PBEsol on r²SCAN+rVV10 geometries run on a free-standing (101) film of 6 cation layers cut from tetragonal (P42/nmc) HfO2, indexed on a 3.6 × 3.6 × 5.2 Å cell, bare, doped with 1 Al for Hf and 1 F for O per 45 Å² cell, dopants in the middle layers (remark: not checked against measurements; the doped film is only metastable) finished: solution energy (taking up corundum and HF and giving off monoclinic HfO2 and H2O) = 0.168 eV per Al, unsigned change in vacuum-level step relative to the undoped film = 0.16 eV